scalar-relativistic r2SCAN predicts that the isolated neutral Hf–Pb diatomic system (lowest-energy state found, ratio of the interatomic potential to the unscreened nuclear repulsion) (remark: not checked against measurements) has a Coulomb screening function at an internuclear distance of 0.45 Å of 0.0413, a Coulomb screening function at an internuclear distance of 0.5 Å of 0.0321, a Coulomb screening function at an internuclear distance of 0.6 Å of 0.0197, a Coulomb screening function at an internuclear distance of 0.7 Å of 0.0127, a Coulomb screening function at an internuclear distance of 0.8 Å of 0.00844 and a Coulomb screening function at an internuclear distance of 0.9 Å of 0.00571.
scalar-relativistic r2SCAN gives the isolated neutral Tc–Lu diatomic system (lowest-energy state found, ratio of the interatomic potential to the unscreened nuclear repulsion) (remark: not checked against measurements; r2SCAN's free Tc atom has a configuration that isn't the lowest in CCSD(T)) a Coulomb screening function at an internuclear distance of 1.1 Å of 0.00304, a Coulomb screening function at an internuclear distance of 1.2 Å of 0.00197, a Coulomb screening function at an internuclear distance of 1.3 Å of 0.00126, a Coulomb screening function at an internuclear distance of 1.4 Å of 0.000775, a Coulomb screening function at an internuclear distance of 1.5 Å of 0.000451 and a Coulomb screening function at an internuclear distance of 1.6 Å of 0.000241.
scalar-relativistic r2SCAN gives the isolated neutral F–Pt diatomic system (lowest-energy state found, ratio of the interatomic potential to the unscreened nuclear repulsion) (remark: not checked against measurements; lacks spin-orbit coupling, which matters here) a Coulomb screening function at an internuclear distance of 1.4 Å of 0.000434, a Coulomb screening function at an internuclear distance of 1.5 Å of -7.22e-05 and a Coulomb screening function at an internuclear distance of 1.6 Å of -0.000384.
scalar-relativistic r2SCAN gives an isolated pair of neutral As and Rh atoms (lowest electronic state found, the interaction energy over the bare nuclei's repulsion) (remark: not checked against measurements) a Coulomb screening function at an internuclear distance of 0.7 Å of 0.0224, a Coulomb screening function at an internuclear distance of 0.8 Å of 0.0157, a Coulomb screening function at an internuclear distance of 0.9 Å of 0.0111, a Coulomb screening function at an internuclear distance of 1 Å of 0.00772, a Coulomb screening function at an internuclear distance of 1.1 Å of 0.00525 and a Coulomb screening function at an internuclear distance of 1.2 Å of 0.00348.
scalar-relativistic r2SCAN predicts that the isolated neutral I–Os diatomic system (lowest-energy state found, ratio of the interatomic potential to the unscreened nuclear repulsion) (remark: not checked against measurements; lacks spin-orbit coupling, which matters here) has a Coulomb screening function at an internuclear distance of 2 Å of 1.38e-05, a Coulomb screening function at an internuclear distance of 2.2 Å of -7.91e-05 and a Coulomb screening function at an internuclear distance of 2.4 Å of -0.000114.
scalar-relativistic r2SCAN predicts that the isolated neutral Ba–Ir diatomic system (lowest-energy state found, ratio of the interatomic potential to the unscreened nuclear repulsion) (remark: not checked against measurements; lacks spin-orbit coupling, which matters here) has a Coulomb screening function at an internuclear distance of 2 Å of -8.97e-05 and a Coulomb screening function at an internuclear distance of 2.2 Å of -0.000137.
scalar-relativistic r2SCAN predicts that the isolated neutral Ag–Hf diatomic system (lowest-energy state found, ratio of the interatomic potential to the unscreened nuclear repulsion) (remark: not checked against measurements; lacks spin-orbit coupling, which matters here) has a Coulomb screening function at an internuclear distance of 1.1 Å of 0.00334, a Coulomb screening function at an internuclear distance of 1.2 Å of 0.00231, a Coulomb screening function at an internuclear distance of 1.3 Å of 0.00160, a Coulomb screening function at an internuclear distance of 1.4 Å of 0.00109, a Coulomb screening function at an internuclear distance of 1.5 Å of 0.000746 and a Coulomb screening function at an internuclear distance of 1.6 Å of 0.000502.
scalar-relativistic r2SCAN gives the isolated neutral N–Mo diatomic system (lowest-energy state found, ratio of the interatomic potential to the unscreened nuclear repulsion) (remark: not checked against measurements) a Coulomb screening function at an internuclear distance of 1 Å of 0.00750, a Coulomb screening function at an internuclear distance of 1.1 Å of 0.00396, a Coulomb screening function at an internuclear distance of 1.2 Å of 0.00160, a Coulomb screening function at an internuclear distance of 1.3 Å of 1.88e-05, a Coulomb screening function at an internuclear distance of 1.4 Å of -0.00100 and a Coulomb screening function at an internuclear distance of 1.5 Å of -0.00161.
scalar-relativistic r2SCAN gives the isolated neutral Sn–Cs diatomic system (lowest-energy state found, ratio of the interatomic potential to the unscreened nuclear repulsion) (remark: not checked against measurements) a Coulomb screening function at an internuclear distance of 0.8 Å of 0.0157, a Coulomb screening function at an internuclear distance of 0.9 Å of 0.0112, a Coulomb screening function at an internuclear distance of 1 Å of 0.00803, a Coulomb screening function at an internuclear distance of 1.1 Å of 0.00581, a Coulomb screening function at an internuclear distance of 1.2 Å of 0.00428 and a Coulomb screening function at an internuclear distance of 1.3 Å of 0.00321.
scalar-relativistic r2SCAN predicts that the isolated neutral Cu–Sb diatomic system (lowest-energy state found, ratio of the interatomic potential to the unscreened nuclear repulsion) (remark: not checked against measurements) has a Coulomb screening function at an internuclear distance of 2.2 Å of -0.000211.
scalar-relativistic r2SCAN gives the isolated neutral Zr–Ta diatomic system (lowest-energy state found, ratio of the interatomic potential to the unscreened nuclear repulsion) (remark: not checked against measurements) a Coulomb screening function at an internuclear distance of 0.35 Å of 0.0818, a Coulomb screening function at an internuclear distance of 0.4 Å of 0.0641, a Coulomb screening function at an internuclear distance of 0.45 Å of 0.0507, a Coulomb screening function at an internuclear distance of 0.5 Å of 0.0398, a Coulomb screening function at an internuclear distance of 0.6 Å of 0.0250 and a Coulomb screening function at an internuclear distance of 0.7 Å of 0.0165.
scalar-relativistic r2SCAN gives the isolated neutral Cl–Te diatomic system (lowest-energy state found, ratio of the interatomic potential to the unscreened nuclear repulsion) (remark: not checked against measurements) a Coulomb screening function at an internuclear distance of 1.2 Å of 0.00670, a Coulomb screening function at an internuclear distance of 1.3 Å of 0.00480, a Coulomb screening function at an internuclear distance of 1.4 Å of 0.00331, a Coulomb screening function at an internuclear distance of 1.5 Å of 0.00218, a Coulomb screening function at an internuclear distance of 1.6 Å of 0.00133 and a Coulomb screening function at an internuclear distance of 1.8 Å of 0.000279.
scalar-relativistic r2SCAN gives an isolated pair of neutral He and Fe atoms (lowest electronic state found, the interaction energy over the bare nuclei's repulsion) (remark: not checked against measurements) a Coulomb screening function at an internuclear distance of 0.25 Å of 0.252, a Coulomb screening function at an internuclear distance of 0.3 Å of 0.197, a Coulomb screening function at an internuclear distance of 0.35 Å of 0.155, a Coulomb screening function at an internuclear distance of 0.4 Å of 0.123, a Coulomb screening function at an internuclear distance of 0.45 Å of 0.0990 and a Coulomb screening function at an internuclear distance of 0.5 Å of 0.0808.
scalar-relativistic r2SCAN predicts that the isolated neutral Mg–Sn diatomic system (lowest-energy state found, ratio of the interatomic potential to the unscreened nuclear repulsion) (remark: not checked against measurements) has a Coulomb screening function at an internuclear distance of 1.8 Å of 0.00100, a Coulomb screening function at an internuclear distance of 2 Å of 0.000392, a Coulomb screening function at an internuclear distance of 2.2 Å of 8.98e-06 and a Coulomb screening function at an internuclear distance of 2.4 Å of -0.000212.
scalar-relativistic r2SCAN predicts that the isolated neutral As–Cd diatomic system (lowest-energy state found, ratio of the interatomic potential to the unscreened nuclear repulsion) (remark: not checked against measurements) has a Coulomb screening function at an internuclear distance of 2.2 Å of 4.44e-05, a Coulomb screening function at an internuclear distance of 2.4 Å of -1.53e-05 and a Coulomb screening function at an internuclear distance of 2.6 Å of -4.3e-05.
scalar-relativistic r2SCAN predicts that the isolated neutral Ca–Hg diatomic system (lowest-energy state found, ratio of the interatomic potential to the unscreened nuclear repulsion) (remark: not checked against measurements) has a Coulomb screening function at an internuclear distance of 0.7 Å of 0.0218, a Coulomb screening function at an internuclear distance of 0.8 Å of 0.0149, a Coulomb screening function at an internuclear distance of 0.9 Å of 0.0104, a Coulomb screening function at an internuclear distance of 1 Å of 0.00740, a Coulomb screening function at an internuclear distance of 1.1 Å of 0.00535 and a Coulomb screening function at an internuclear distance of 1.2 Å of 0.00391.
scalar-relativistic r2SCAN gives the isolated neutral Al–Se diatomic system (lowest-energy state found, ratio of the interatomic potential to the unscreened nuclear repulsion) (remark: not checked against measurements; the basis may hold a barely bound electron too tightly) a Coulomb screening function at an internuclear distance of 0.6 Å of 0.0490.
scalar-relativistic r2SCAN predicts that an isolated pair of neutral Sr and Bi atoms (lowest electronic state found, the interaction energy over the bare nuclei's repulsion) (remark: not checked against measurements; lacks spin-orbit coupling, which matters here) has a Coulomb screening function at an internuclear distance of 1.8 Å of 0.000604, a Coulomb screening function at an internuclear distance of 2 Å of 0.000312, a Coulomb screening function at an internuclear distance of 2.2 Å of 0.000139, a Coulomb screening function at an internuclear distance of 2.4 Å of 4.24e-05, a Coulomb screening function at an internuclear distance of 2.6 Å of -1.82e-05 and a Coulomb screening function at an internuclear distance of 2.8 Å of -5.69e-05.
scalar-relativistic r2SCAN predicts that an isolated pair of neutral Nb and Bi atoms (lowest electronic state found, the interaction energy over the bare nuclei's repulsion) (remark: not checked against measurements; lacks spin-orbit coupling, which matters here) has a Coulomb screening function at an internuclear distance of 1.1 Å of 0.00445, a Coulomb screening function at an internuclear distance of 1.2 Å of 0.00327, a Coulomb screening function at an internuclear distance of 1.3 Å of 0.00241, a Coulomb screening function at an internuclear distance of 1.4 Å of 0.00176, a Coulomb screening function at an internuclear distance of 1.5 Å of 0.00127 and a Coulomb screening function at an internuclear distance of 1.6 Å of 0.000893.
scalar-relativistic r2SCAN gives the isolated neutral Al–S diatomic system (lowest-energy state found, ratio of the interatomic potential to the unscreened nuclear repulsion) (remark: not checked against measurements) a Coulomb screening function at an internuclear distance of 0.9 Å of 0.0246, a Coulomb screening function at an internuclear distance of 1 Å of 0.0186, a Coulomb screening function at an internuclear distance of 1.1 Å of 0.0138, a Coulomb screening function at an internuclear distance of 1.2 Å of 0.00977, a Coulomb screening function at an internuclear distance of 1.3 Å of 0.00632 and a Coulomb screening function at an internuclear distance of 1.4 Å of 0.00352.
scalar-relativistic r2SCAN gives the isolated neutral K–Re diatomic system (lowest-energy state found, ratio of the interatomic potential to the unscreened nuclear repulsion) (remark: not checked against measurements) a Coulomb screening function at an internuclear distance of 0.7 Å of 0.0210, a Coulomb screening function at an internuclear distance of 0.8 Å of 0.0144 and a Coulomb screening function at an internuclear distance of 0.9 Å of 0.00997.
scalar-relativistic r2SCAN predicts that the isolated neutral Te–Cs diatomic system (lowest-energy state found, ratio of the interatomic potential to the unscreened nuclear repulsion) (remark: not checked against measurements) has a Coulomb screening function at an internuclear distance of 0.8 Å of 0.0156, a Coulomb screening function at an internuclear distance of 0.9 Å of 0.0113, a Coulomb screening function at an internuclear distance of 1 Å of 0.00822, a Coulomb screening function at an internuclear distance of 1.1 Å of 0.00609, a Coulomb screening function at an internuclear distance of 1.2 Å of 0.00459 and a Coulomb screening function at an internuclear distance of 1.3 Å of 0.00350.
scalar-relativistic r2SCAN predicts that the isolated neutral Mn–W diatomic system (lowest-energy state found, ratio of the interatomic potential to the unscreened nuclear repulsion) (remark: not checked against measurements) has a Coulomb screening function at an internuclear distance of 0.3 Å of 0.115, a Coulomb screening function at an internuclear distance of 0.35 Å of 0.0888, a Coulomb screening function at an internuclear distance of 0.4 Å of 0.0688, a Coulomb screening function at an internuclear distance of 0.45 Å of 0.0538, a Coulomb screening function at an internuclear distance of 0.5 Å of 0.0427 and a Coulomb screening function at an internuclear distance of 0.6 Å of 0.0276.
scalar-relativistic r2SCAN predicts that the isolated neutral Sb–Te diatomic system (lowest-energy state found, ratio of the interatomic potential to the unscreened nuclear repulsion) (remark: not checked against measurements) has a Coulomb screening function at an internuclear distance of 0.8 Å of 0.0160, a Coulomb screening function at an internuclear distance of 0.9 Å of 0.0115, a Coulomb screening function at an internuclear distance of 1 Å of 0.00811, a Coulomb screening function at an internuclear distance of 1.1 Å of 0.00574, a Coulomb screening function at an internuclear distance of 1.2 Å of 0.00410 and a Coulomb screening function at an internuclear distance of 1.3 Å of 0.00296.